Simulation summary

Ag3TlTiS4 (P-43m); HSE06 hybrid DFT; incompressibility 34 GPa
La-Co-Ru-Ni compound La2CoRu2Ni (C2/m), constrained to the La2IrRu2Ni lattice; optPBE-vdW; magnetization M 0.2 μ_B/atom
SrPbH2O2ClBr (P3m1), -0.8% uniaxial strain parallel to [11-20]; MS1; CBM effective mass 0.57 mₑ
WTa3Te8 (tungsten tantalum telluride) (P-6m2); r²SCAN+rVV10; lattice parameter along the a axis 3.652 angstrom; c-axis lattice parameter 28.25 angstrom; mass density 8.893 g/cm^3; average nearest-neighbor distance 2.780 angstrom; minimum distance from W to its nearest neighbors 2.747 angstrom; distance from W to its farthest first-shell neighbor 2.747 angstrom
Mg-Sc-Co compound MgSc2Co (P4/mmm); revTPSS (remark: doubtful: the cell isn't fully relaxed); calculated energy gap 0.0 eV
HfCoPdIn (P-43m); GGA-PBEsol; degree of spin polarisation around E_F -11.03 %; magneto-crystalline anisotropy energy per atom (positive values indicate an easy axis) 0.000 meV/atom; K_u 0.000 MJ/m³; orbital moment of the most magnetic element 0.057 μ_B; ΔE vs. F-43m order -37.92 meV/atom
H6VO3F3 (R3m), at a pressure of 6 GPa; PET-OMat-S+D3(BJ) (machine-learned potential); volume per atom 8 Å³ per atom
Ir2Rh4Al3Ge3 (iridium rhodium aluminum germanide) (Pmmm); PET-OMat-S (machine-learned potential); incompressibility 188 GPa
elpasolite Cs2NaYbCl6, +2.4% (001) biaxial strain, out-of-plane dimension fixed; rSCAN (remark: 4f levels left out); calculated smallest direct gap 5.927 eV
Ca3W2N6 (calcium tungsten nitride) (I4/mmm); TASK; density of states N(E) averaged over approximately E_F ± 0.4 eV 0.067 states/eV per atom
MgBeZn3Se5 (magnesium beryllium zinc selenide) (Imm2); PET-MAD-S 1.6 (machine-learned potential) (remark: without LO-TO splitting); highest optical phonon frequency at Γ 502 cm⁻¹
Zr2TiWN4 (zirconium titanium tungsten nitride) (C2/m); r2SCAN meta-GGA; density of states N(E) averaged over approximately E_F ± 0.2 eV 0.273 states/eV per atom